DFT results

| Formula | Space group | Method | Remark | Result |
|---|---|---|---|---|
| Si2S3O | C2 | r2SCAN meta-GGA | - | a-axis length 9.653 Å; unit-cell parameter b 5.669 Å; unit-cell edge length c 5.226 Å; density 2.260 g cm⁻³; mean NN distance 1.880 Å; mean bond length at the S site for 2-fold coordination 2.129 Å |
| chalcopyrite CdSiAs₂ | - | PET-MAD-S 1.6 (machine-learned potential) | without LO-TO splitting | ω_max(Γ) 380 cm-1 |